Computed values

An atomically thin sheet of trigonal MoSTe in P-3m1 (number of layers: 2) was studied in optB86b-vdW, where its electron affinity equals 5.14 eV.
Within HSE06@PBE, a (100)-oriented orthorhombic zinc germanium nitride surface in Pna21 (10.9-Å-thick slab) is found to have an electron affinity of 4.06 eV.
Within GGA-PBE, tetragonal Be2CaGe2 in P4/nmm is found to have a density of states N(E) averaged over approximately E_F ± 0.2 eV of 0.161 states/eV per atom.
A neutral V_Al center (6-fold site) in mullite-type Al4Bi2O9 (30-atom host supercell, chemical potentials taken from the elemental phases) was studied in GGA-PBE, where its E_f equals 11.40 eV.
Within r2SCAN meta-GGA, a (10-10)-oriented hcp gold surface in P63/mmc (5.0-Å-thick slab) is found to have a computed energy band gap of 0.00 eV. In experiments on bulk Au (Fm-3m), the band gap is 0 eV (a metal, no gap).
orthorhombic C2HfNb in Pmmn was studied in optB88-vdW, where its density of states N(E) averaged over approximately E_F ± 0.4 eV equals 0.292 states/eV per atom.
Within GGA-PBEsol, a (0001)-oriented hcp nickel surface in P63/mmc (14.1-Å-thick slab) is found to have a computed energy band gap of 0.00 eV. As measured, bulk Ni (phase not stated) has a band gap of 0 eV (a metal, no gap).
Within DFT-LDA, a Hf_In center (site 2 of 3) in rhombohedral AlGaIn3Sb5 in R3m (1 in every 12 substituted) (remark: doubtful: it includes the strain energy of another functional's geometry) is found to have a substitution energy of 1.20 eV.